Computed values

Formula	Functional	Remark	Result
3-atom Mn cluster on TiN(111) capped by 1 ML NH occupying the N sites of the following layer	r2SCAN+rVV10	an idealized termination; this method missed its lab check; reactions weren't searched for, so a lower one may exist	ΔE (surface-bond-breaking vs lowest-energy intact configuration) -0.98 eV
MoHCl⁺ (rearranged) + H + 2e⁻ channel in the electron ionization of gas-phase MoH2Cl	r2SCAN-D4//ωB97X-D3(BJ)	not checked against measurements	0 K thermochemical threshold energy 10.81 eV